Computed values

BaHf4(PO4)6 (R-3) / HSE / calculated energy band gap 7.0 eV